Calculated properties

The band of the symmetric N-C stretch of CH3 bonded to N (mixed with the rock of CH3 bonded to N; Si-N stretch of N bonded to two C and Si; the higher in wavenumber of 2 such; one mode per cell) at the reacting site after the step O-H* + SiMe2(NMe2)2 → O-SiMe(NMe2)2* + CH4 on α-cristobalite SiO2(101) surface with 4.9 single silanol groups per nm² (cell area 1.6 nm²) was studied in rev-vdW-DF2 (remark: the product may have lower forms), where its average bond length for the stretching mode equals 1.455 Å.